DFT results

CrSi2-type tantalum digermanide by GGA-PBEsol -> density of states within about 0.2 eV of the Fermi energy 0.380 states/eV per atom
rock-salt titanium(III) nitride in No. 225 by rSCAN -> density of states within about 0.2 eV of the Fermi energy 0.406 states/eV per atom, mean carrier speed at the Fermi energy 7.343 10⁵ m/s
Ni2AlSe2 in No. 139 by WC -> density of states within about 0.2 eV of the Fermi energy 1.032 states/eV per atom
Zr2VNb2N5 in No. 160 by WC (remark: doubtful) -> density of states within about 0.2 eV of the Fermi energy 0.531 states/eV per atom
zirconium monosilicide in No. 194 by vdW-DF-cx (remark: doubtful) -> density of states within about 0.2 eV of the Fermi energy 0.199 states/eV per atom
InGaNAs in P3m1 by r²SCAN+rVV10 -> density of states within about 0.2 eV of the Fermi energy 0.234 states/eV per atom
GdYBi2 in No. 166 by r²SCAN (remark: doubtful) -> density of states within about 0.2 eV of the Fermi energy 0.109 states/eV per atom, spin polarization around the Fermi energy 23.41 %
Re2S3Se, 2D form by r²SCAN -> density of states within about 0.2 eV of the Fermi energy 0.245 states/eV per atom
AuAlPCl in No. 160 by vdW-DF-cx -> density of states within about 0.2 eV of the Fermi energy 0.248 states/eV per atom, mean carrier speed at the Fermi energy 4.684 10⁵ m/s
Fe5Co4Pd in No. 123 by r²SCAN -> density of states within about 0.2 eV of the Fermi energy 0.391 states/eV per atom, spin polarization around the Fermi energy -36.10 %, largest local magnetic moment (spin contribution) 3.189 μ_B
SrHfBr2 in No. 164, on the lattice of SrHfI2 by GGA-PBE -> density of states within about 0.2 eV of the Fermi energy 0.663 states/eV per atom, mean carrier speed at the Fermi energy 3.181 10⁵ m/s
Fe6GaSn in No. 187, no spin by SCAN -> density of states within about 0.2 eV of the Fermi energy 2.505 states/eV per atom